DFT results

With BEEF-vdW, we obtain for neutral V_Cd (site 2 of 3) in Cd3HgZn3S7 (R3m) (42-atom cell, from the pure elements) (remark: doubtful: it includes the strain energy of another functional's geometry) a ΔE_f of 3.04 eV. With HSE, we obtain for the (100) surface of Al5P2As3 (C2) (17.7 Å film) a calculated bandgap of 0.93 eV.